{"compound": "Ru₂Al₃", "space_group": "I4/mmm", "system": "disorder due to antisite defects, long-range order parameter S = 0.50 (S = 1 fully ordered, S = 0 fully random), ferromagnetic starting moments", "method": "r2SCAN on PBEsol geometries", "remark": "a cell changed shape, which a film might not allow; this functional tends to overestimate metals' moments; relaxed without spin", "density of states at the Fermi level [states/(eV atom)]": 0.45, "energy above the perfect crystal [eV/atom]": 0.296}